DFT results

Calculations on a two-dimensional crystal of InSbSe2Te with PET-OMat-S (machine-learned potential) yield an alloy formation energy referenced to the corresponding InSbSe3 and InSbTe3 sheets of 1.770 meV per atom.